Computed values

Task: estimate the r2SCAN+rVV10 result for the hexagonal MoSe₂ (0001)/orthorhombic SrGd₂O₄ (100) interface.
Answer: work of separation 0.396 J/m², shortest distance across 3.20 Å and interface dipole 0.628 eV

Task: estimate the r2SCAN+rVV10 result for the orthorhombic TiGe₂ (010)/rhombohedral RhF₃ (0001) interface.
Answer: shortest distance across 1.91 Å and interface dipole -1.85 eV

Q: What does r2SCAN+rVV10 give for the orthorhombic Sb₂Se₃ (100)/cubic Si (100) interface?
A: The shortest distance across is 2.39 Å and the interface dipole is -0.0627 eV.

Q: What does r2SCAN+rVV10 give for the rhombohedral NaInS₂ (101̄4)/tetragonal SnO₂ (100) interface?
A: The work of separation is 0.457 J/m², the shortest distance across is 2.32 Å and the interface dipole is -0.721 eV.

Task: estimate the r2SCAN+rVV10 result for the rock-salt NbN (100)/rhombohedral Te₄O₉ (0001) interface.
Answer: shortest distance across 1.83 Å and interface dipole -1.28 eV

Task: estimate the r2SCAN+rVV10 result for the cubic SrO (100)/tetragonal Ca₃BN₃ (110) interface.
Answer: work of separation 0.941 J/m², shortest distance across 2.52 Å and interface dipole -0.953 eV

Q: What does r2SCAN+rVV10 with HSE06 band edges give for a cubic CdSe (111)A/hexagonal MoS₂ (0001) junction?
A: The valence offset (film less substrate) is 0.446 eV and the conduction offset (film less substrate) is 0.390 eV.

Task: estimate the r2SCAN+rVV10 result for the CuAu (101)/N-ended tungsten carbide-structured TaN (101̄2) interface.
Answer: work of separation 1.55 J/m², work of adhesion (at most twice the metal's surface energy) 1.55 J/m², contact angle 84.3 degrees and spacing 1.87 Å